DFT results

Q: What does r2SCAN+rVV10 give for a surface O atom (bonded to Si, and to Al of the adsorbate; 0.3 Å below the adsorbate-free surface's top heavy atom) beside the adsorbed product of the step O-AlMeCl* + O3 → O-AlCl(CH2-OOOH)* (earlier: AlMe2Cl monomer binds at O-H and loses Me as CH4) on α-cristobalite SiO2(101) with 4.9 single silanols per nm² (coverage 0.61 per nm²) (remark: the product may have lower forms)?
A: The bond length O-Si is 1.60 Å and the bond length O-Al (to the adsorbate) is 1.73 Å.